When PrOs4B4 [P42/nmc] is calculated with GGA-PBE, the shear modulus G is 103 GPa and the modulus of elasticity is 273 GPa.